- monoclinic Co3 Pd4 (C2/m), (100) facet, 5.2 Å film: DFT-PBEsol work function Φ 4.7 eV
- cobalt monoaluminide (CoAl), (110)-oriented film, about 8 Å thick, with Ru for the outermost Al: DFT-PBE work function Φ 5.0 eV
- WTe2, sheet: DFT-r2SCAN work function Φ 4.6 eV
- orthorhombic Re1 W2 (Fmmm), (001) facet, 6.6 Å film: DFT-PBEsol work function Φ 4.9 eV
- tetragonal Nb1 O4 Ti1 (I-4m2), (100) facet, 7.8 Å film: RPBE work function Φ 3.5 eV
- orthorhombic Pd1 Pt1 Si2 (Pmn21), (100) facet, 7.1 Å film: DFT-PBEsol work function Φ 4.9 eV
- CdIn2, (001) film, about 8 Å thick ({111} on the underlying cubic axes): DFT-PBE work function Φ 4.1 eV
- tetragonal diplatinum silicide, (100) facet, 9.8 Å film: DFT-PBE work function Φ 5.3 eV [measured: Pt2Si (I4/mmm): work function 5.6 eV]
- tungsten(IV) oxide (WO2), (110)-oriented film, about 10 Å thick, with S for the outermost O: DFT-PBEsol work function Φ 4.8 eV
- tetragonal Ca1 Ga3 Si1 (I4mm), (100) facet, 6.8 Å film: DFT-PBE work function Φ 4.0 eV
- Ni2Au3Al3 (P4mm), (110) surface, 6.9 Å film: DFT-r2SCAN work function Φ 4.7 eV
- CaBe2Ge2-type LaNi2As2, (100) facet, 4.3 Å film: DFT-PBE work function Φ 4.0 eV
- WMoN2 (Pnnm), (100) surface, 7.3 Å film: DFT-PBEsol work function Φ 4.5 eV
- trigonal C1 Ga2 O1 (P3m1), (11-20) facet, 5.0 Å film: DFT-PBEsol (remark: doubtful) work function Φ 5.0 eV
- tetragonal Al2 Nb1 Ru1 Ti1 (I4mm), (110) facet, 6.5 Å film: DFT (LDA) work function Φ 4.2 eV
- Zr4PtZn (C2/m), (100) surface, 10.9 Å film: DFT-PBEsol work function Φ 3.9 eV